Calculated properties

According to r2SCAN, sodium yttrium oxide (space group No. 166) has an electron DOS effective mass of 2.2 m₀, a conduction band effective density of states N_c at 300 K of 8.1e+19 cm⁻³, an energy separation to the next conduction band of 1.63 eV, a hole mass of 3.2 m₀, a valence-band density-of-states effective mass of 13 m₀ and a 300 K effective density of valence-band states N_V of 1.1e+21 cm⁻³.
At the r2SCAN+rVV10 shifted to the HSE06 gap level, cesium manganese sulfide (Cs2Mn3S4) (space group No. 72) shows a direct absorption onset at α = 1 μm⁻¹ of 3.61 eV, a calculated absorption onset relative to the band gap of 0.19 eV, a direct absorption onset at α = 10 μm⁻¹ of 4.06 eV, an α at 589 nm (direct transitions only) of 0.00 per μm and an ideal PCE at 0.5 μm absorber thickness (direct transitions only) of 0.9 %.
According to r2SCAN, palladium copper telluride (Pd8Cu2Te) (space group No. 12) has a ΔE_f of -0.1 eV/atom.
According to r2SCAN+rVV10, CdAt (space group P-3m1) has a NN Cd–Cd separation of 2.66 Å and a minimum Cd–At interatomic distance of 3.05 Å.